Simulation summary

compound & space group & case & functional & remark & result \\
\hline
bare molybdenum (110) substrate & - & gain peak (mostly the umbrella of CH3 bonded to C) in the infrared difference spectrum (after less before, reacting groups only, field normal to the surface, 20 cm-1 line width) of the step SiH3(NiPr2) → SiH3* + NiPr2*, 1.1 nm² per periodic cell & r2SCAN+rVV10 & such values missed their lab check in r2SCAN+rVV10; the product may have lower forms & harmonic vibrational wavenumber ν̃ 1392 cm^-1 \\
Ir(111) with 0.25 ML of O in fcc hollows, (2×2) & - & band of the C-C stretch of CH bonded to two C and Ru (mixed with the bend of CH bonded to two C and Ru; the higher in wavenumber of 2 such; 2 modes per cell) at the reacting site after the step RuCp2 → Ru(C5H5)* + C5H5*, 1.0 nm² per periodic cell & rev-vdW-DF2 & such values missed their lab check in r2SCAN+rVV10; the product may have lower forms & intensity-weighted average harmonic wavenumber 1340 cm^-1 \\
clean Si0.25Ge0.75(001)-2×1 & - & gain peak (mostly the Si-H stretch of SiH bonded to two Ge and Si) in the infrared difference spectrum (after less before, reacting groups only, field normal to the surface, 20 cm-1 line width) of the step AsH3(g) → AsH2* + H* (at the two atoms of one dimer (bare Si and bare Si)), 2.5 nm² per periodic cell & r2SCAN+rVV10 & the product may have lower forms & harmonic vibrational wavenumber ν̃ 2159 cm^-1 \\
a-InGaZnO4 (6.9 OH/nm²) & - & band of the symmetric C-H stretch of CH3 bonded to Si (the higher in wavenumber of 2 such; one mode per cell) at the reacting site after the step O-H* + O-SiMe2(NMe2)* → (O)2SiMe2* + HNMe2 (earlier: SiMe2(NMe2)2 binds at O-H and loses NMe2 as HNMe2), 1.2 nm² per periodic cell & PBEsol & such values missed their lab check in r2SCAN+rVV10; one small patch, and a learned potential made the glass; the product may have lower forms & harmonic vibrational wavenumber ν̃ 2953 cm^-1 \\
bare rhodium (111) substrate & - & band of the bend of CH bonded to two C and Rh (the 2nd highest in wavenumber of 6 such; one mode per cell) at the reacting site after the step RuCp2 → Ru(C5H5)* + C5H5*, 1.0 nm² per periodic cell & PBEsol & such values missed their lab check in r2SCAN+rVV10; the product may have lower forms & harmonic vibrational wavenumber ν̃ 1195 cm^-1 \\
ordered Hf0.5Zr0.5O2 & Pc & substitutional La impurity at the Zr site adjacent to a substitutional Si impurity at the Hf site, polar orthorhombic phase, Hf and Zr in alternate (001) planes, charge -1, C1 symmetry, local vibrational mode: the highest of 3, mainly a stretch of O-Si & HSE06 at r2SCAN's lattice & its lab check passed, but had no case like this & ω_harm 868 cm^-1 \\
AlN(10-10) with 1 ML OH atop surface Al and 1 ML H atop surface N (one per site) & - & band of the bend of OH bonded to Al and Hf (the lower in wavenumber of 2 such; one mode per cell) at the reacting site after the step O-H* + HfCl4 → O-HfCl3* + HCl, 0.9 nm² per periodic cell & rev-vdW-DF2 & the product may have lower forms; less sure, as it couples to atoms that were held & harmonic vibrational wavenumber ν̃ 655 cm^-1 \\
Q³ α-cristobalite SiO2(101) surface (4.9 SiOH nm⁻²) & - & band of the Ru-N stretch of NH bonded to N and Ru (one mode per cell) at the reacting site after the step O-Ru(EtCp)* + N2H4 → O-Ru(NHNH2)* + EtCpH (earlier: Ru(EtCp)(dmpd) binds at O-H and loses dmpd as Hdmpd; dmpd = 2,4-dimethylpentadienyl), 1.6 nm² per periodic cell & PBEsol & such values missed their lab check in r2SCAN+rVV10; the product may have lower forms; less sure, as it couples to atoms that were held & harmonic vibrational wavenumber ν̃ 527 cm^-1 \\
monoclinic zirconium dioxide & - & substitutional Al impurity at the Zr site adjacent to a substitutional N impurity at the O site, charge +2, at a 3-fold site of O, C1 symmetry, local vibrational mode: the only one & PBEsol at r2SCAN's lattice & its lab check passed, but had no case like this & ω_harm 977 cm^-1 \\
Si(001)-2×1 without spectator adsorbates & - & band of the bend of CH bonded to three Si (2 modes per cell) at the reacting site before the step Cl* + H* → HCl(g) (at the two atoms of one dimer (Si-Cl and C-H)), 2.4 nm² per periodic cell & rev-vdW-DF2 & - & intensity-weighted average harmonic wavenumber 936 cm^-1 \\
hydroxylated α-Al2O3(0001) (15.3 bridging OH/nm²) & - & band of the Hf-O stretch of O bonded to C and Hf (mixed with the motion of the slab's own bonds; skeletal bend at Al bonded to six O; 2 modes per cell) at the reacting site after the step O-H* + Hf(OMe)4 → O-Hf(OMe)3* + MeOH, 1.4 nm² per periodic cell & PBEsol & such values missed their lab check in r2SCAN+rVV10; the product may have lower forms; less sure, as it couples to atoms that were held & intensity-weighted average harmonic wavenumber 424 cm^-1 \\
(0001) surface of β-Si3N4 bearing 6.0 NH2 and 6.0 NH per square nanometer & - & band of the N-H stretch of weakly hydrogen-bonded NH bonded to two Si (one mode per cell) at the reacting site after the step N-H* + SiHCl3 → N-SiHCl2* + HCl, 1.5 nm² per periodic cell & r2SCAN+rVV10 & such values missed their lab check in r2SCAN+rVV10; the product may have lower forms & harmonic vibrational wavenumber ν̃ 3477 cm^-1; harmonic frequency with H replaced by D 2539 cm^-1 \\
Ge(100)-(2×1), with one H on each dimer atom & - & band of the skeletal bend at N bonded to two C and Hf (mixed with the torsion of CH3 bonded to C; skeletal bend at Hf bonded to Ge and three N; the lower in wavenumber of 2 such; one mode per cell) at the reacting site after the step Ge-H* + Hf(NEtMe)4 → Ge-Hf(NEtMe)3* + HNEtMe, 1.3 nm² cell & r2SCAN+rVV10 & the product may have lower forms & harmonic vibrational wavenumber ν̃ 327 cm^-1; harmonic frequency with H replaced by D 282 cm^-1 \\
gallium arsenide (GaAs) & - & substitutional C impurity at the As site adjacent to a substitutional Te impurity at the As site, charge 0, Cs symmetry, local vibrational mode: the 2nd highest of 3 & HSE06 at r2SCAN's lattice & - & harmonic frequency calculated in the 64-atom host supercell with one k-point 584 cm^-1 \\
C & Fd-3m & interstitial C next to interstitial C, charge -1, C1 symmetry, local vibrational mode: the 2nd highest of 9 found about its light atoms & HSE06 at r2SCAN's lattice & - & ω_harm 1847 cm^-1 \\
alpha-quartz germania & - & vacant Ge site adjacent to a H interstitial, charge -1, C1 symmetry, local vibrational mode: the 2nd highest of 5, a bend or wag of H across its bond to O & RPBE at r2SCAN's lattice & - & harmonic frequency calculated in the 72-atom host supercell with one k-point 1229 cm^-1 \\
gallium nitride (GaN) & - & substitutional Si impurity at the Ga site adjacent to a substitutional Zn impurity at the Ga site, charge 0, C1 symmetry, local vibrational mode: the 2nd highest of 8, mainly a stretch of N-Si & RPBE at r2SCAN's lattice & may lie within the host's longitudinal optical band & ω_harm 767 cm^-1 \\
bare tungsten (110) substrate & - & band of the W-O stretch of O bonded to C and W (mixed with the symmetric W-C stretch of C bonded to Mo, O and three W; 2 modes per cell) at the reacting site after the step Mo(CO)6 → Mo(CO)5* + CO*, 1.1 nm² per periodic cell & rev-vdW-DF2 & such values missed their lab check in r2SCAN+rVV10; the product may have lower forms & intensity-weighted average harmonic wavenumber 356 cm^-1 \\
bare copper (111) substrate & - & band of the antisymmetric Mo-Cl stretch of Cl bonded to Cu and Mo (one mode per cell) at the reacting site after the step MoO2Cl2 → MoOCl2* + O*, 0.9 nm² per periodic cell & PBEsol & such values missed their lab check in r2SCAN+rVV10; the product may have lower forms & harmonic vibrational wavenumber ν̃ 373 cm^-1 \\
hexagonal lanthana & - & substitutional F impurity at the O site adjacent to a substitutional Si impurity at the La site, charge +2, at a 6-fold site of O, Cs symmetry, local vibrational mode: the 2nd highest of 4 & r2SCAN & its lab check passed, but had no case like this & ω_harm 863 cm^-1; harmonic frequency calculated in the 70-atom host supercell with one k-point 856 cm^-1; harmonic frequency with the defect's ²⁸Si replaced by ³⁰Si 849 cm^-1; ω_harm (¹⁶O→¹⁸O, one O at 1.65 Å from defect Si) 849 cm^-1 \\
cadmium telluride (CdTe) & - & substitutional F impurity at the Te site, charge -1, C2v symmetry, local vibrational mode: the 2nd highest of 2 & RPBE at r2SCAN's lattice & may lie within the host's longitudinal optical band & harmonic frequency calculated in the 64-atom host supercell with one k-point 159 cm^-1 \\
aluminum arsenide (AlAs) & - & substitutional C impurity at the As site adjacent to a H interstitial, charge 0, C3v symmetry, local vibrational mode: the highest of 9, mainly a stretch of C-H & RPBE at r2SCAN's lattice & - & harmonic frequency calculated in the 64-atom host supercell with one k-point 2724 cm^-1 \\
4H-SiC & P63mc & Cl on C's site next to P on Si's site, 4H polytype, charge +2, Cs symmetry, local vibrational mode: the 2nd highest of 3, mostly of atoms other than the defect's P, in a phonon gap & RPBE at r2SCAN's lattice & its lab check passed, but had no case like this & ω_harm 669 cm^-1 \\
zinc telluride (ZnTe) & - & substitutional Al impurity at the Zn site adjacent to a vacant Zn site, charge -1, Cs symmetry, local vibrational mode: the highest of 3, mainly a stretch of Te-Al & HSE06 at r2SCAN's lattice & - & harmonic frequency calculated in the 64-atom host supercell with one k-point 334 cm^-1 \\
zinc-blende InP & F-43m & N on P's site next to interstitial H, charge 0, C3v symmetry, local vibrational mode: the 4th highest of 4 & r2SCAN & may lie within the host's longitudinal optical band & ω_harm 361 cm^-1; ω_harm (defect H → D) 355 cm^-1; harmonic LVM frequency (defect nitrogen as ¹⁵N instead of ¹⁴N) 355 cm^-1 \\
hydroxylated (-111) face of monoclinic-phase HfO2 with singly coordinated OH at 2.3 nm⁻² and bridging OH at 2.3 nm⁻² & - & band of the Hf-O stretch of OH bonded to Hf (one mode per cell) at the reacting site before the step O-H* + Si2Cl6 → O-Si(SiCl3)Cl2* + HCl (SiCl3 = trichlorosilyl), 1.3 nm² per periodic cell & rev-vdW-DF2 & such values missed their lab check in r2SCAN+rVV10; less sure, as it couples to atoms that were held & harmonic vibrational wavenumber ν̃ 517 cm^-1 \\
Ru(0001), with a quarter layer of O in hcp hollows (2×2) & - & band of the Si-O stretch of O bonded to three Ru and Si (mixed with the symmetric Ru-O stretch of O bonded to three Ru and Si; one mode per cell) at the reacting site after the step SiMe3(NMe2) → SiMe3* + NMe2*, 1.0 nm² cell & r2SCAN+rVV10 & such values missed their lab check in r2SCAN+rVV10; the product may have lower forms & harmonic vibrational wavenumber ν̃ 820 cm^-1 \\
molybdenite (molybdenum disulphide) & P63/mmc & substitutional C impurity at the S site adjacent to a substitutional P impurity at the S site, 2H polytype, at the measured lattice, charge -1, C3v symmetry, local vibrational mode: the 2nd highest of 2 & RPBE & - & ω_harm 522 cm^-1 \\
bixbyite yttria & - & substitutional Ge impurity at the Y site adjacent to a substitutional Si impurity at the Y site, charge +2, C1 symmetry, local vibrational mode: the 3rd highest of 4 found about its light atoms & PBEsol at r2SCAN's lattice & its lab check passed, but had no case like this & ω_harm 730 cm^-1 \\
bixbyite indium(III) oxide & - & substitutional C impurity at the O site adjacent to a substitutional Ga impurity at the In site, charge +4, C1 symmetry, further mode above the host's phonon bands: the highest of 5 calculated, largest on an O with 4 In as neighbours & r2SCAN & the defect has a further local mode, which wasn't calculated & ω_harm 1518 cm^-1 \\
dimerized 2×1 (100) surface of Si0.5Ge0.5 with one hydrogen atom chemisorbed on each dimer atom & - & band of the twist of CH2 bonded to C and N (3 modes per cell) at the reacting site after the step Si-H* + Hf(NEtMe)4 → Si-Hf(NEtMe)3* + HNEtMe, 1.2 nm² per periodic cell & r2SCAN+rVV10 & one random arrangement of the alloy; the product may have lower forms & intensity-weighted average harmonic wavenumber 1333 cm^-1 \\
magnesium oxide (MgO) & - & substitutional N impurity at the O site adjacent to a substitutional Ti impurity at the Mg site, charge +1, C4v symmetry, local vibrational mode: the only one, mainly a stretch of Ti-N & r2SCAN & its lab check passed, but had no case like this & ω_harm 831 cm^-1; harmonic LVM frequency (defect nitrogen as ¹⁵N instead of ¹⁴N) 811 cm^-1; harmonic frequency with ⁴⁶Ti substituted for ⁴⁸Ti on one Ti atom 1.81 Å from the defect's N 834 cm^-1 \\